Computed values

MgZnO2 in space group Pmc2₁ doped to 2.6×10²¹ cm⁻³ with F on the O sublattice (6.25% of sites), ordered alloy, periodic array of neutral dopants, site beside 2 Mg and 2 Zn, at the undoped r2SCAN lattice, site symmetry m, no spin-orbit coupling by HSE06 on r2SCAN geometries (remark: this method missed its lab check; another form is close in energy, and other methods may prefer it) -> optical (conductivity) effective mass of electrons in the a direction (undoped host, RBA, same carrier density) 0.567 mₑ, optical mass for E ∥ b in the rigid-band model of the undoped crystal at matched electron density 0.584 mₑ, cc component of the optical mass tensor for undoped host bands rigidly filled to the same electron density 0.574 mₑ